Computed values

HSE06-D3(BJ)//r2SCAN+rVV10 run on α-quartz SiO₂(101̄0) surface with 7.6 vicinal Si-OH groups per nm², etch step (*O)3SiF + HF(g) + HF(g) → (*O)2SiF2 + *OH + HF(g) (HF breaking the Si-O back bond, with a second HF as the proton's relay), 1.31 nm² cell (remark: the reference surface relaxed to a lower form) finished: calculated thin-slab bandgap (before the etch step, surface states included) = 7.34 eV, pre-reaction highest occupied energy level of the slab with respect to vacuum = -9.11 eV, position of the slab's lowest empty level prior to reaction, with the vacuum level set to zero = -1.77 eV, calculated band gap of the thin slab at the transition state, including surface states = 7.36 eV, calculated electronic gap of the thin product slab (surface states included, no gas-phase products present) = 7.46 eV, highest occupied energy level of the slab relative to vacuum after the reaction step and removal of any gaseous product = -9.42 eV